- In2Bi (P63/mmc, no. 194): DFT-r2SCAN (remark: doubtful: the k-mesh, or the interpolation on it, may be too coarse) a-axis length 5.475 Å, c-axis lattice parameter 6.687 Å [lab value: a = 5.496, c = 6.579 Å (C7)]
- AgCuAl (Fmmm, no. 69): DFT-HSE06 mean atomic volume 15.8 Å3/atom